{"formula": "O-covered TiN(111) (1 ML O in the sites the next N layer would occupy), 1/3 of the O carrying H", "case": "reaction O-H* + Hf(OiPr)4 → O-Hf(OiPr)3* + iPrOH (Hf(OiPr)4 = tetraisopropoxohafnium), cell footprint 1.62 nm²", "xc": "optB88-vdW//r2SCAN+rVV10", "remark": "not checked against measurements", "reaction energy (from the separated reactants to the adsorbed products) [eV]": -2.84, "reaction energy (from the separated reactants to the separated products) [eV]": -1.58, "desorption energy of the gaseous product [eV]": 1.26}
{"formula": "amorphous HfO2 slab terminated by 6.7 F per nm²", "case": "reaction MoCl5 → MoCl4* + Cl* at a full inhibitor layer of (dimethylamino)trimethylsilane (bound by SiMe3(NMe2) + F* → C2H6N* + SiC3H9F; 2.5 per nm²), cell footprint 1.19 nm²", "xc": "rev-vdW-DF2//r2SCAN+rVV10", "remark": "not checked against measurements; a surface atom is drawn up, over an unknown barrier; one patch of a glass that a learned potential made; the slab has a lower form", "reaction energy (from the separated reactants to the adsorbed products) [eV]": -1.04}
{"formula": "a-SiO2 (4.1 OH/nm²)", "case": "reaction O-H* + SiH2I2 → O-SiHI2* + H2 at a full inhibitor layer of (dimethylamino)trimethylsilane (bound by SiMe3(NMe2) + H* → SiC3H9* + C2H7N; 2.8 per nm²), less one molecule per cell,, cell footprint 1.45 nm²", "xc": "ωB97M-V//r2SCAN+rVV10", "remark": "not checked against measurements; one patch of a glass that a learned potential made; the slab has a lower form", "reaction energy (from the separated reactants to the adsorbed products) [eV]": -0.89, "reaction energy (from the separated reactants to the separated products) [eV]": -0.78}
{"formula": "bare (110) face of tungsten", "case": "reaction SiH3(NiPr2) → SiH3* + NiPr2* (SiH3(NiPr2) = (diisopropylamino)silane) at a full inhibitor layer of aniline (bound by aniline → C6H6N* + ½ H2; 2.7 per nm²), cell footprint 1.48 nm²", "xc": "rev-vdW-DF2//r2SCAN+rVV10", "remark": "not checked against measurements; other bonds change too; the inhibitors move aside, over an unknown barrier", "reaction energy (from the separated reactants to the adsorbed products) [eV]": 0.74}